DFT results

1. reaction Co(EtCp)2* → Co(EtCp)* + (EtCp)* on Si-terminated CoSi2(111) precovered with 2.7 N(CH3)2 per nm², surface cell area 1.49 nm²: r2SCAN+rVV10//rev-vdW-DF2 (remark: the same calculation in rev-vdW-DF2 missed its lab check on clean surfaces' barriers) energy barrier for the surface reaction from the adsorbed initial state 2.44 eV, saddle-point energy with respect to the gaseous reactant 0.98 eV
2. Mo(PF3)6(ads) → Mo(PF3)5(ads) + PF3(ads) on Mo/Si-terminated t-MoSi2(110): r2SCAN+rVV10//rev-vdW-DF2 (remark: the same calculation in rev-vdW-DF2 missed its lab check; only an estimate, as no saddle converged) energy barrier for the surface reaction from the adsorbed initial state 1.41 eV, saddle-point energy with respect to the gaseous reactant 0.64 eV
3. bond-breaking step that turns adsorbed CH2NH2 into adsorbed CH2NH plus hydrogen adatom on Si/Ti-terminated Ti5Si3(0001): r2SCAN+rVV10//rev-vdW-DF2 (remark: the same calculation in rev-vdW-DF2 missed its lab check; run without spin, with rev-vdW-DF2's change with spin added; the program warned about an electronic state) energy barrier for the surface reaction from the adsorbed initial state 1.33 eV
4. reaction SiHCl3* → SiCl3* + H* on Si-terminated TaSi2(10-12) precovered with 7.9 CH3 per nm², surface cell area 1.53 nm²: rev-vdW-DF2 (remark: this method missed its lab check on clean surfaces' barriers; the surface itself rearranges; the layer has a lower arrangement that the search missed; the barrier may be too low, as DFT didn't follow the whole path) energy barrier for the surface reaction from the adsorbed initial state 1.07 eV
5. step NH3* → NH2* + H* on COD-precovered Ru(0001) (1.3 COD/nm²), 1.59 nm² cell, cod: 1,5-cyclooctadiene: optB88-vdW//rev-vdW-DF2 (remark: the same calculation in rev-vdW-DF2 missed its lab check on clean surfaces' barriers) energy barrier for the surface reaction from the adsorbed initial state 1.31 eV, reverse activation energy relative to the separately adsorbed products 1.51 eV
6. reaction Ni(iPr-amd)* → Ni(CH3CH(CH3)NC(CH3)NC(CH3)CH3)* + H* on Al-terminated Ni2Al3(10-11), iPr-amd: N,N'-diisopropylacetamidinate: optB88-vdW//rev-vdW-DF2 (remark: the same calculation in rev-vdW-DF2 missed its lab check; the barrier may be too low, as DFT didn't follow the whole path) energy barrier for the surface reaction from the adsorbed initial state 1.63 eV
7. surface reaction SiF3CH3_ads → SiF2CH3_ads + F_ads on NiSi(010) terminated by both Ni and Si atoms (axis convention b < a < c): RPBE//rev-vdW-DF2 (remark: the reactant is unbound in this method, so this means little) energy barrier for the surface reaction from the adsorbed initial state 1.12 eV
8. the reaction CH3CCH* → CH3CC* + H* on Al/Cu-terminated θ-CuAl2(101): rev-vdW-DF2 (remark: this method missed its lab check) energy barrier for the surface reaction from the adsorbed initial state 1.71 eV, saddle-point energy with respect to the gaseous reactant -0.21 eV
9. the reaction Ir(C2H4)2(Cp)* → Ir(C2H4)2* + (Cp)* on Ir(211) precovered with 7.7 NH per nm², 1.82 nm² cell: optB88-vdW//rev-vdW-DF2 (remark: the same calculation in rev-vdW-DF2 missed its lab check on clean surfaces' barriers; an adsorbate's ring lies on the surface, and has nearly left its metal) energy barrier for the surface reaction from the adsorbed initial state 0.21 eV
10. adsorbed HCOOH splitting into adsorbed HCO and OH on Rh(111) predosed with 1.3 (Cp) per nm², surface cell area 1.57 nm²: optB88-vdW//rev-vdW-DF2 (remark: the same calculation in rev-vdW-DF2 missed its lab check on clean surfaces' barriers) energy barrier for the surface reaction from the adsorbed initial state 0.26 eV, reverse activation energy relative to the separately adsorbed products 0.43 eV
11. H2* → 2 H* on aluminum/rhodium-terminated RhAl(110) precovered with 13.8 hydrogen atoms per square nanometre, surface cell area 1.01 nm²: rev-vdW-DF2 (remark: this method missed its lab check on clean surfaces' barriers; getting through the layer probably has a higher barrier) energy barrier for the surface reaction from the adsorbed initial state 0.15 eV, reverse activation energy relative to the separately adsorbed products 0.20 eV, saddle-point energy with respect to the gaseous reactant 0.09 eV
12. the reaction BH2N(C(CH3)(NCH3))(CH3)* → BHN(C(CH3)(NCH3))(CH3)* + H* on Ni(111): r2SCAN+rVV10//rev-vdW-DF2 (remark: the same calculation in rev-vdW-DF2 missed its lab check; a lower, chelated state may have been missed) energy barrier for the surface reaction from the adsorbed initial state 0.37 eV
13. decomposition of surface-bound CH3OH to surface-bound CH3O and H on Mo(321) with 2.7 coadsorbed CH2CHCH2 per nm², surface cell area 1.11 nm²: r2SCAN+rVV10//rev-vdW-DF2 (remark: the same calculation in rev-vdW-DF2 missed its lab check on clean surfaces' barriers) energy barrier for the surface reaction from the adsorbed initial state 0.25 eV, ETS(covered) − ETS(clean), both relative to the gas phase 0.20 eV
14. decomposition of surface-bound OCFO to surface-bound CFO and oxygen adatom on Cu(111): optB88-vdW//rev-vdW-DF2 (remark: the same calculation in rev-vdW-DF2 missed its lab check) energy barrier for the surface reaction from the adsorbed initial state 1.95 eV
15. SiH2Cl2* → SiHCl2* + H* on Si-terminated Mo3Si(110) with 8.9 Si/nm² preadsorbed, surface cell area 1.35 nm²: optB88-vdW//rev-vdW-DF2 (remark: the same calculation in rev-vdW-DF2 missed its lab check on clean surfaces' barriers) energy barrier for the surface reaction from the adsorbed initial state 0.38 eV, reverse activation energy relative to the separately adsorbed products 1.16 eV, saddle-point energy with respect to the gaseous reactant -0.17 eV
16. reaction SiH2Cl2* → SiHCl2* + H* on Si-terminated C54-TiSi2(111) precovered with 3.9 (Cp) per nm², surface cell area 1.82 nm²: r2SCAN+rVV10//rev-vdW-DF2 (remark: the same calculation in rev-vdW-DF2 missed its lab check on clean surfaces' barriers; the layer has a lower arrangement that the search missed; the barrier may be too high, as the path starts above the reactants' lowest state; the surface itself rearranges; the layer rearranges into a higher form than its reference, and a lower one may exist; the saddle is mainly another motion than the bond's breaking) energy barrier for the surface reaction from the adsorbed initial state 1.07 eV, saddle-point energy with respect to the gaseous reactant 0.71 eV
17. N(CH3)2* + SiI3* formation from SiI3N(CH3)2* on the (210) plane of HfSi with a terminating Si layer (unit cell edges b < c < a): r2SCAN+rVV10//rev-vdW-DF2 (remark: the same calculation in rev-vdW-DF2 missed its lab check; an adsorbate has partly split; it probably has a faster way to split; only an estimate, as no saddle converged) energy barrier for the surface reaction from the adsorbed initial state 0.30 eV
18. reaction TiCpCl3* → TiCpCl2* + Cl* on Al-terminated γ-TiAl(110) precovered with 6.6 H per nm², surface cell area 1.37 nm²: rev-vdW-DF2 (remark: this method missed its lab check on clean surfaces' barriers; the layer rearranges into a lower form than its reference; counts from the reactant's rearranged layer; the top may be too high, as its layer is in a higher form than the reactant's) energy barrier for the surface reaction from the adsorbed initial state 0.11 eV
19. the reaction Ni(C2H5)Cl* → Ni(C2H4)Cl* + H* on Al-terminated NiAl(100): rev-vdW-DF2 (remark: this method missed its lab check; the barrier may be too low, as DFT didn't follow the whole path) energy barrier for the surface reaction from the adsorbed initial state 0.33 eV
20. the reaction SiHCl3* → SiCl3* + H* on Co/Si-terminated CoSi(100) precovered with 3.4 CO per nm², 1.17 nm² cell: rev-vdW-DF2 (remark: this method missed its lab check on clean surfaces' barriers; an adsorbed state may be short-lived; an earlier saddle may be higher) energy barrier for the surface reaction from the adsorbed initial state 0.52 eV
21. decomposition of surface-bound BF3 to surface-bound BF2 and fluorine adatom on Pt(111): RPBE//rev-vdW-DF2 (remark: the reactant is unbound in this method, so this means little) energy barrier for the surface reaction from the adsorbed initial state 1.69 eV
22. splitting of H2* into 2 H* on Al-terminated Al3Ti(110) with Al precoverage of 17.1 per nm², surface cell area 1.4 nm²: r2SCAN+rVV10//rev-vdW-DF2 (remark: the same calculation in rev-vdW-DF2 missed its lab check on clean surfaces' barriers; DFT didn't follow the whole path) energy barrier for the surface reaction from the adsorbed initial state 1.06 eV, reverse activation energy relative to the separately adsorbed products 1.07 eV, saddle-point energy with respect to the gaseous reactant 1.02 eV
23. RuH2(PF3)2(ads) → RuH2(PF3)(ads) + PF3(ads) on mixed-terminated (Al/Ru) RuAl(110): r2SCAN+rVV10//rev-vdW-DF2 (remark: the same calculation in rev-vdW-DF2 missed its lab check; a bond is so stretched that an adsorbate may be little more than its pieces; a ligand is bound by another atom than usual; the slab's lower magnetic state isn't used) energy barrier for the surface reaction from the adsorbed initial state 0.05 eV
24. dissociation of adsorbed Mo(NH3)(CO)5 into adsorbed Mo(NH2)(CO)5 and H on Mo/N-terminated β-Mo2N(001): optB88-vdW//rev-vdW-DF2 (remark: the same calculation in rev-vdW-DF2 missed its lab check; only an estimate, as no saddle converged) energy barrier for the surface reaction from the adsorbed initial state 2.24 eV